First-principles data

gas-phase dissociative attachment (e + CoCl(OH) → OH⁻ + CoCl)
functional: PBE0-D3(BJ)//ωB97X-D3(BJ)
remark: not checked against measurements
thermochemical onset at 0 K: 2.48 eV

vacancy-compensated Ca-doped Pca2₁ ZrO₂, Ca on 3.12% of cation sites and vacancies on 1.56% of O sites, (001) film at 0% biaxial strain, one quasi-random Zr31CaO63 cell, uniform polarization reversal with oxygen crossing the cation planes, through Pbcm
functional: DFT (PBEsol)
remark: the same calculation in r2SCAN+rVV10 missed its lab check; real films switch at far lower fields
intrinsic coercive field from the maximum slope of the switching path, forward: 15.5 MV/cm
intrinsic switching field from the maximum slope of the energy path, backward: 15.4 MV/cm

nitrogen vacancy near the Si₄O₅N₂/Si(001) interface, 4.1 Å into the amorphous Si4O5N2 from interface 1, at a site bonded to 3 Si
functional: HISS
remark: one site in one model; the defect moves or rebonds away from this site; includes a wider rearrangement of the stack; the same calculation in HSE06 missed its lab check
thermodynamic charge-state transition energy (+1/-1) from the top of the silicon valence band: 1.12 eV

electron-impact fragmentation of TaCl₃Br gas into the cation TaCl₃⁺ and the atomic anion Br⁻
functional: PBE0-D3(BJ)//ωB97X-D3(BJ)
remark: not checked against measurements
thermochemical onset at 0 K: 8.02 eV

Pt(111) (clean surface), reaction MoO2Cl2 → MoO2Cl* + Cl* at a full inhibitor layer of aniline (bound by aniline → aniline*; 1.8 per nm²), 1.67 nm² cell, gas at 10 Pa
functional: transition-state theory on r2SCAN+rVV10
remark: not checked against measurements; an unconfirmed saddle; the product can fall back, so it assumes a further step that takes 1 s; with estimated vibrations
common logarithm of the net per-site reaction rate in s⁻¹ at 250 °C, competition from other reactions ignored: 3.7
common logarithm of the net per-site reaction rate in s⁻¹ at 400 °C, competition from other reactions ignored: 0.5
common logarithm of the net per-site reaction rate in s⁻¹ at 550 °C, competition from other reactions ignored: -1.9

the reaction hfac* + O* → CF3C(O)CC(CF3)O* + OH* on Ir(111), hfac: hexafluoroacetylacetonate
functional: harmonic transition-state theory on rev-vdW-DF2
remark: this method missed its lab check on barriers
common logarithm of the rate constant of the forward reaction in s⁻¹ per site, at 200 °C and unit coverages: 2.0
common logarithm of the rate constant of the forward reaction in s⁻¹ per site, at 300 °C and unit coverages: 4.1
common logarithm of the rate constant of the forward reaction in s⁻¹ per site, at 400 °C and unit coverages: 5.5
log10 k_b (s⁻¹ per site, unit coverages) at 300 °C: 4.8

C₆H₆ on Mo(110)
functional: detailed balance with unit sticking on rev-vdW-DF2
remark: this method missed its lab check on binding energies
log10 k_des (s⁻¹) at 200 °C: -10.3
log10 k_des (s⁻¹) at 300 °C: -5.6
log10 k_des (s⁻¹) at 400 °C: -2.4

In-Ga-Zn oxide (amorphous, 1:3:6 metal atomic ratio), O atom (bonded to 1 Ga and 2 Zn; 3.07 Å from the defect) at an O vacancy holding two H (charge +2; as one H on metal and a hydroxyl; the missing O was bonded to 1 Ga and 3 Zn; nearest metals Ga at 1.8 Å, Zn at 2.1 Å, Zn at 2.3 Å, Zn at 2.8 Å and Zn at 3.3 Å)
functional: DFT (r2SCAN)
remark: not checked against measurements; a learned potential made the glass; the structure isn't a minimum in HSE06; without the cell's charged background, about 0.2 eV higher per unit of positive charge; with the core hole its sign may differ
O 1s BE shift (initial state only) vs. mean O BE of the defect-free film: -0.10 eV
O 1s binding energy shift in the initial-state approximation, relative to the same atom without the defect: 0.06 eV

H₃PO₄ + Si(OH)₂(OSiH₃)(CH₂SiH₃) → Si(OH)₂(CH₂SiH₃)(OP(O)(OH)₂) + SiH₃(OH) in water, undissociated molecules at 1 mol/L in pure water, no explicit solvent
functional: r2SCAN-D4/SMD//B3LYP-D4
remark: checked against only a few measurements
reaction Gibbs energy Δ_rG at 25 °C: 7.4 kJ/mol

V_O defect in amorphous In-Ga-Zn oxide, In/Ga/Zn = 5/1/3, 168-atom sample no. 2, Fermi level at the conduction band minimum, against ½O2
functional: hybrid DFT (HSE06)
remark: a learned potential made the glass; not checked against measurements
formation energy at the most stable site in charge state +2: 1.53 eV
formation energy at the most stable site in charge state 0: 2.27 eV

Cu(111) (clean surface), Hf(NO3)4 adsorbed on a full inhibitor layer of acetic acid (bound by AcOH → C2H3O2* + ½ H2; 6.7 per nm²), less one molecule per cell,, 1.48 nm² cell
functional: transition-state theory on optB88-vdW//r2SCAN+rVV10
remark: not checked against measurements; with estimated vibrations
E_a(molecular desorption, 250 °C) in the Arrhenius rate law: 0.84 eV
base-10 logarithm of the rate constant for desorption of the intact molecule in s⁻¹ at 150 °C: 7.6
base-10 logarithm of the rate constant for desorption of the intact molecule in s⁻¹ at 250 °C: 9.6
base-10 logarithm of the rate constant for desorption of the intact molecule in s⁻¹ at 350 °C: 10.9

IGZO (ZnInGaO₄) (R3m), cobalt at the gallium position
functional: hybrid DFT (HSE06)
remark: less sure for a partly filled d or f shell; the host's gap may be too narrow; this method missed its lab check
charge-state transition level (1+/0) referenced to the VBM: 0.57 eV
charge-state transition level (1+/0) under the CBM: 2.46 eV
charge-state transition level (0/1-) referenced to the VBM: 2.04 eV
charge-state transition level (0/1-) under the CBM: 1.00 eV

polar orthorhombic HfO₂ (space group Pca2_1) with compensating V_O on 1.56% of O sites and Al on 6.25% of cation sites, the dopants filling adjacent cation planes normal to the b axis in turn, stress-free, Hf30Al2O63 cell, uniform polarization reversal with oxygen crossing the cation planes, through Pbcm
functional: DFT (PBEsol)
remark: not checked against measurements
polarization switching barrier: 174.1 meV per formula unit
energy offset of the reversed-polarization state from the starting state, without dopant migration: 0.0 meV per formula unit
P_sp (half the switching charge along c): 73.8 μC/cm2

the gas-phase dissociative ionization e⁻ + BMe3(OH2) → BMe2(OH2)⁺ + CH3 + 2 e⁻
functional: PBE0-D3(BJ)//ωB97X-D3(BJ)
remark: not checked against measurements
thermochemical onset at 0 K: 8.77 eV

amorphous HfO₂ surface with an OH density of 6.7 nm⁻², reaction O-H* + HfCp2Me2 → O-Hf(C5H5)Me2* + CpH (HfCp2Me2 = bis(cyclopentadienyl)dimethylhafnium), 1.19 nm² cell
functional: optB88-vdW//r2SCAN+rVV10
remark: r2SCAN+rVV10 missed its lab check on barriers; one patch of a glass that a learned potential made
barrier height measured from the adsorbed state: 1.24 eV
E_TS relative to the separated reactants: -0.09 eV

YNi4Si (Cmmm), (010) top surface, current along [001], single crystal with fully diffuse surfaces, with the a axis shorter than b
functional: r2SCAN + a Boltzmann size-effect model
remark: not checked against measurements; its bulk resistivity comes from a calculation that missed its lab check
ρ_film (5 nm, 295 K): 24.1 μΩ-cm
ρ_film (10 nm, 295 K): 19.6 μΩ-cm
ρ_film (20 nm, 295 K): 17.1 μΩ-cm

STHs (O-O peroxide defect, q = +2) in a-In-Zn-O (In/Zn = 2/1), on atoms within a few Å of an O site at the top of the valence band, originally bonded to Zn at 1.89 Å, Zn at 1.90 Å, Zn at 1.94 Å, Zn at 2.02 Å, Fermi level at the conduction band minimum, against the perfect film
functional: hybrid DFT (HSE06)
remark: a learned potential made the glass; not checked against measurements, and a related check on crystals missed; one site in one model
defect formation energy, q = +2: 2.23 eV

H adsorbed on clean diamond C(100)-2×1 with unbuckled dimers, 23.7 atoms/nm², reaction 1/2 H2(g) → H(surface), 1.01 nm² cell
functional: RPBE//r2SCAN+rVV10
remark: r2SCAN+rVV10 missed its lab check on metals; a rebuilt layer, which a real surface needn't reach; r2SCAN+rVV10's magnetism here may be an artefact
mean differential reaction energy over the range from zero to this coverage: -1.15 eV
interval-averaged reaction energy (coverage from 19.8/nm² to the current coverage): -0.11 eV

(OH + H)/Si(100)-(2×1) at one pair per dimer with all OH along the same edge of the row, reaction O-H* + InMe3 → O-InMe2* + CH4 (first ligand exchange), 1.18 nm² cell
functional: transition-state theory on rev-vdW-DF2//r2SCAN+rVV10
remark: r2SCAN+rVV10 missed its lab check on barriers
log10(r/s⁻¹) per free site from the gas at 1 Torr and 100 °C: 4.1
log10(r/s⁻¹) per free site from the gas at 1 Torr and 200 °C: 3.4
log10(r/s⁻¹) per free site from the gas at 1 Torr and 300 °C: 2.9
log10(r/s⁻¹) per free site from the gas at 1 Torr and 400 °C: 2.6
lg(k/s⁻¹) for passage over the barrier from the adsorbed state at 100 °C: 7.6
lg(k/s⁻¹) for passage over the barrier from the adsorbed state at 200 °C: 8.9

*CH₃CNC → *CH₂CNC + *H over Ru(101̄5)
functional: optB88-vdW//rev-vdW-DF2
remark: the same calculation in rev-vdW-DF2 missed its lab check
forward activation barrier from the adsorbed reactant: 0.59 eV

bixbyite indium sesquioxide, interstitial nitrogen, charge 0, spin 1/2, about C1 symmetry, nucleus: In with 6 O at 2.07 to 2.30 Å, 2.99 Å from the atom with the most spin
functional: PBEsol on HSE06 geometries
remark: the isotropic part lacks core polarization
A_iso(¹¹⁵In): -52.3 MHz
anisotropic ¹¹⁵In hyperfine interaction constant b (A∥ = a + 2b): 0.90 MHz

(101)-oriented α-cristobalite SiO₂ with a single-silanol surface concentration of 4.9 × 10¹⁴ cm⁻², surface O atom (bonded to Si, and to Hf of the adsorbate; 0.3 Å below the adsorbate-free surface's top heavy atom) beside the adsorbed product of the step O-Hf(NEt2)3* + NH3 → O-Hf(NH2)(NEt2)2* + HNEt2 (earlier: Hf(NEt2)4 binds at O-H and loses NEt2 as HNEt2), coverage 0.61 per nm²
functional: r2SCAN+rVV10
remark: the product may have lower forms
d_O-Si: 1.59 Å
substrate–adsorbate bond distance d(O–Hf): 1.98 Å

clean m-ZrO₂(1̄11), C atom (bonded to H and 2 C; one of 3 alike) of intact adsorbed pyridine, coverage 0.75 per nm²
functional: r2SCAN on r2SCAN+rVV10 geometries
ground-state Bader charge of C: 0.14 e
final-state Bader charge of C, including the core-hole charge: -1.24 e
gain in QTAIM electron population of the adsorbate due to the core hole (exaggerates the charge transfer): 0.14
spread of the C 1s initial-state shifts across like atoms (highest minus lowest): 0.32 eV

gaseous IrMe(CO)2, name: dicarbonyl(methyl)iridium
functional: ωB97M-V without VV10//ωB97X-D3(BJ)
electric dipole moment: 1.78 D

OsAl (Pm3̄m), V_Os–H complex, H next to 1 Os and 4 Al
functional: DFT (r2SCAN)
remark: not checked against measurements
binding energy of interstitial hydrogen to the vacancy excluding ZPE (positive for attraction): 0.81 eV
E_b of interstitial H to the vacancy (with ZPE, E_b > 0 for attraction): 0.86 eV

W(110) (clean surface), reaction BuCHCH2 → C6H11* + H* (by C-H scission; BuCHCH2 = 1-hexene), 1.13 nm² cell
functional: r2SCAN+rVV10
remark: this method missed its lab check on barriers
barrier height measured from the adsorbed state: 0.28 eV
E_TS relative to the separated reactants: -2.22 eV

gaseous CoCp(OH2), name: aqua(cyclopentadienyl)cobalt
functional: ωB97M-V//ωB97X-D3(BJ)
Co-centred 3d character of the orbital holding the additional electron in the structurally rearranged anion: 88 %
C-centred 2p character of the orbital holding the additional electron in the structurally rearranged anion: 5 %
r.m.s. radius of the captured electron's orbital in the anion after structural rearrangement: 1.0 Å

NiAl (CsCl prototype), Σ5 (310)[001] symmetric tilt GB, P on Al site, one solute atom per 0.78 nm²
functional: RPBE
remark: not checked against measurements
Rice-Wang change in work of separation per solute atom, solute at its most stable site on either fracture surface (negative if embrittling): -0.65 eV

isolated neutral As–Kr atom pair, lowest electronic state found, head-on collision, by centre-of-mass energy
functional: scalar-relativistic LDA
remark: not checked against measurements
closest-approach distance at 1 eV: 2.433 Å
closest-approach distance at 3 eV: 1.990 Å
closest-approach distance at 10 eV: 1.674 Å
closest-approach distance at 30 eV: 1.398 Å
closest-approach distance at 100 eV: 1.094 Å
closest-approach distance at 300 eV: 0.834 Å

Sr-doped monoclinic ZrO₂ (P21/c) with Sr on 3.12% of cation sites and charge-compensating vacancies on 1.56% of O sites, clamped to the polar phase's (001) plane at +2% biaxial strain, in its own lowest orientation, one quasi-random Zr31SrO63 cell
functional: DFT (PBEsol)
remark: not checked against measurements
shortest pseudocubic lattice parameter: 5.157 Å
intermediate pseudocubic lattice constant: 5.162 Å
longest edge of the pseudocubic cell: 5.372 Å

Al(CH₃CH(CH₂)CH₃)2Cp adsorbed on the Al/Rh-terminated RhAl(110) surface
functional: r2SCAN+rVV10//rev-vdW-DF2
remark: the same calculation in rev-vdW-DF2 missed its lab check; some starts fell apart, so it may be short-lived
E_form vs. Al(CH₃CH(CH₂)CH₃)2Cp(g): -2.95 eV
formation energy E_f with respect to solid aluminum and gaseous CH₄ and H₂: 9.32 eV

gaseous Ni(OH)(acac), name: (acetylacetonato)(hydroxo)nickel
functional: ωB97M-V//ωB97X-D3(BJ)
remark: spin-contaminated
C 2p contribution to the hole orbital after ionisation without geometry relaxation: 59 %
O 2p contribution to the hole orbital after ionisation without geometry relaxation: 35 %
RMS radius of the orbital vacated by vertical ionization: 1.7 Å